Computed values

monoclinic ScBr3Cl2 [#12] / r²SCAN+rVV10 / density 3.53 g/cm³ / energy above the convex hull of competing phases 37 meV/atom / cohesive energy E_c 3.39 eV atom⁻¹
monoclinic ScAgF4 [#14] / r²SCAN+rVV10 / density 4.57 g/cm³ / energy above the convex hull of competing phases 33 meV/atom / cohesive energy E_c 5.05 eV atom⁻¹